First-principles data

cubic TiN (#225), open step edge running parallel to [11-2] on N-terminated (111) terraces, unreconstructed, one layer high, from the vicinal (375) surface with terraces 7.4 Å wide, second lowest-energy edge termination in PBEsol at midway chemical potentials, whose least coordinated atom is N with 2 neighbours, stoichiometric; r²SCAN+rVV10 on rescaled PBEsol geometries (remark: such dipoles came out smaller than the few measured ones); step dipole moment per repeat unit (positive when it reduces the work function): 0.815 D
ionizing electron–InH<sub>3</sub>(AsH<sub>3</sub>) collision producing InH<sub>3</sub> + AsH<sub>3</sub>⁺ + 2e in the gas phase; B2GP-PLYP-D3(BJ)//ωB97X-D3(BJ) (remark: not checked against measurements); thermochemical threshold E<sub>th</sub>(0 K): 10.03 eV
CHCO on the (0001) surface of ruthenium precovered with 11.8 oxygen atoms per nm², 1.02 nm² cell; rev-vdW-DF2 (remark: an adsorbed state may be short-lived); minimum adsorbate–surface C–Ru distance: 2.12 angstrom; C–H bond length in the adsorbate: 1.10 angstrom; C–C bond length in the adsorbate: 1.35 angstrom; C–O bond length in the adsorbate: 1.15 angstrom
single As-for-Co substitution 0.7 Å under the terminating Si plane of CoSi<sub>2</sub>(111), As relaxes off the site; r²SCAN+rVV10 on rescaled rev-vdW-DF2 geometries (remark: the same calculation in rev-vdW-DF2 missed its lab check on pure metals; the thin clean slab is slightly more stable with its upper planes slid); formation energy of substitutional As on the Co site relative to AsH<sub>3</sub>(g) − 3/2 H<sub>2</sub>(g) and ferromagnetic Co(s): 0.20 eV; segregation energy E<sub>seg</sub> with respect to the same type of site at a depth of 3.8 Å (negative if this site is favoured): -1.25 eV
the aqueous oxidation of the Ge-Ge bond of Ge(SiH3)2(OH)-GeH3 (a cluster model of SiGe) by peracetic acid, 3 further explicit waters, etchant at 1 mol/L, one-step oxidation; ωB97M-V/SMD//B3LYP-D4 (remark: this method missed its lab check); Gibbs energy change ΔG for forming the prereaction complex from the separated reactants at 25 °C: 17.7 kJ/mol; relative Gibbs energy of the post-reaction complex (25 °C, separated reactants as zero): -352.8 kJ/mol
orthorhombic Pca2_1 HfO<sub>2</sub> with La and Ce on 6.25% and 3.12% of the cation sites and compensating V_O on 1.56% of the O sites, stress-free, one quasi-random Hf29La2CeO63 cell, uniform polarization reversal with the polar and spacer layers swapping roles; GGA-PBEsol (remark: the same calculation in r2SCAN+rVV10 missed its lab check; another path to the same state is lower; real films switch at far lower fields); theoretical intrinsic coercivity from the steepest slope of the polarization-reversal path, forward: 14.0 MV/cm; intrinsic E<sub>c</sub> from the steepest slope of the path (backward): 11.6 MV/cm
Si<sub>2</sub>H<sub>6</sub>* + Br* -> SiH<sub>3</sub>SiH<sub>2</sub>* + HBr* step on the Si-terminated tetragonal MoSi<sub>2</sub>(112) slab; r²SCAN+rVV10//rev-vdW-DF2 (remark: not checked against measurements); ΔE of reaction with adsorbates at infinite separation: 0.65 eV
4H-SiC (#186), complex of H in an interstitial position and Si-site B, in its lowest form at each charge; DD-r²SCAN (remark: not checked against measurements); lowest eigenvalue of the elastic dipole tensor in charge state 0 (positive for lattice expansion): -8.2 eV; intermediate eigenvalue of the elastic dipole tensor in charge state 0 (positive for lattice expansion): -8.2 eV; largest eigenvalue of the defect force-dipole tensor at charge 0 (positive when the defect expands the lattice): 10.4 eV
a-InGaZnO<sub>4</sub>, O atom (bonded to 1 Ga and 2 Zn at 1.82 to 1.98 Å), defect-free, quenched sample 1; HSE06 on r²SCAN geometries (remark: such values missed their lab check; a learned potential made the glass); ¹⁷O quadrupolar coupling constant C_Q: 4.94 MHz
Cu/Pd(2 ML)/Mo(110) (single adatom, pseudomorphic film); GGA-PBEsol (remark: not checked against measurements; the adatom is partly embedded, or the surface buckles under it; probably depends on the cell's size; the added element's arrangement is assumed); hopping barrier along the easiest diffusion direction: 0.541 eV; exchange diffusion barrier with a surface atom: 0.935 eV
otherwise H-terminated Si(001)-(2×1), reaction SnH4(g) → SnH3* + H* (dissociative adsorption) at the two atoms of one dimer (bare Ge and bare Ge), 2.36 nm² cell; r²SCAN+rVV10 (remark: this method missed its lab check on barriers); activation barrier from the adsorbed state: 0.12 eV; energy of the transition state above the separated reactants: -0.39 eV; reverse activation energy: 1.81 eV
cubic Al<sub>2</sub>Sc (#227), Sc-site Cl; RPBE + defect scattering theory (remark: not checked against measurements); specific residual resistivity (dilute limit): 30.2 μΩ cm per at.%
m-HfO<sub>2</sub> (111) slab in vacuum (P21/c, 5 cation layers), at -3% biaxial strain, bare; r²SCAN+rVV10 (remark: not checked against measurements); mean interplanar spacing of cation planes 1 and 2 over both film surfaces, indexed from each surface inwards: 2.884 angstrom; mean interplanar spacing of cation planes 2 and 3 over both film surfaces, indexed from each surface inwards: 2.912 angstrom
amorphous In-Zn oxide (In:Zn = 1:3), In atom (bonded to 5 O; 3.28 Å from the defect) at an O vacancy holding two H (charge +2; as one H on metal and a hydroxyl; the missing O was bonded to 3 In and 1 Zn; nearest metals Zn at 2.1 Å, In at 2.1 Å, In at 2.2 Å, In at 2.7 Å and Zn at 2.8 Å); LAK on r²SCAN geometries (remark: such values missed their lab check, which had only other elements; a learned potential made the glass); ¹¹⁵In quadrupolar coupling constant C_Q: 201 MHz
bare (111)-oriented Cu<sub>2</sub>O surface, ordered monolayer of the thiol C12H10S (R-SH → RS* + H*, R = biphenyl-4-yl, H* on a surface anion), 4.84 molecules per nm², 3 per cell; BEEF-vdW on rev-vdW-DF2 geometries (remark: this kind of calculation missed its lab check; such changes were mostly too negative; a non-stoichiometric surface may be more stable; the molecules pull a cation off the surface, and may etch it); work function shift ΔΦ on coating (vacuum-level step, excluding band bending): -1.30 eV
aluminum interstitial in amorphous SnO<sub>2</sub>, charge +3, mean over cells; DD-PBE0 on r²SCAN geometries (remark: not checked against measurements; a learned potential made the glass; a lower path may be missing); barrier for 10 Å migration out of its deepest site: 3.00 eV